[LAK ΔSCF on r2SCAN geometries] underdense amorphous InGaZnO4 of density 4.75 g/cm³, metal with a share of the trapped electrons at an O vacancy holding one H (charge -1; with two electrons trapped on metals) (remark: not checked against measurements; a learned potential made the glass; without the cell's charged background, about 0.2 eV higher per unit of positive charge; some sites may ionize in a larger cell; some sites aren't minima in HSE06; most sites are probably less stable than at charge +1): mean shift in Ga 2p core-electron binding energy (ΔCEBE) across 5 sites where the atom is gallium, measured from that element's average in the defect-free film = -0.69 eV, ΔEB(Ga 2p) relative to the Ga average in the defect-free film (minimum of 5 Ga sites) = -1.06 eV, ΔBE(Ga 2p) relative to the Ga mean in the defect-free film (max of 5 Ga sites) = -0.02 eV